rigid-ion Morse (force field) run on triclinic Ba4SiGe3O12 (P1, #1) finished: isotropic shear modulus μ (Hill approximation) = 17.88 GPa, Hill-averaged Young's modulus = 45.80 GPa, maximum zone-centre vibrational frequency of the computational cell = 952.3 cm-1, alloy formation enthalpy from the P212121 parent compounds BaGeO3 and BaSiO3 = 1.600 meV per atom, Poisson's ratio ν_H in the Hill approximation = 0.281, longitudinal sound speed in the polycrystalline material = 3.523 km/s
HSE06@PBE run on InGaAl2O6 (Cm) finished: theoretical bandgap = 4.38 eV
DFT-PBE run on monoclinic InGaN2 (Cm, #8) finished: atomic volume = 13.8 Å³ per atom
PET-OMAD-S (machine-learned potential) run on orthorhombic WMoN2 (Pnnm, #58), (100)-oriented surface, 9.9 Å film finished: E_surf = 1.93 J/m2
DFT-PBEsol run on 21R-carborundum, B(Si) (site 3 of 7), 14.3% B finished: length of lattice vector a = 3.064 Å, lattice parameter c = 52.40 Å, mean dopant-site bond length (CN = 4) = 1.919 Å, volume change per atom = -2.960 %
DFT-PBE run on trigonal Hf3S4Se2 (P-3m1, #164), Sb(Se), 1 in 8 (remark: doubtful: the moment doesn't fit the electron count, so bands are partly filled on this k-mesh) finished: net magnetic moment of the simulation cell (spin only) = 0.556 Bohr magnetons, max. atomic spin moment m_s = 0.107 Bohr magnetons
DFT-PBE run on Mo2SeS3, 2D slab finished: length of lattice vector a = 6.427 Å, cell length b = 11.13 Å, average nearest-neighbour interatomic distance = 2.432 Å, height difference Δz between the highest and lowest atoms = 3.455 Å, mean nearest-neighbour (NN) distance of selenium for a coordination number of 3 = 2.542 Å
PBE+D3(BJ) run on monoclinic WMo3S4Se4 (Cm, #8), Vac(Se)^{0} (site 4 of 4), 24-atom cell, from the pure elements finished: formation enthalpy = 3.09 eV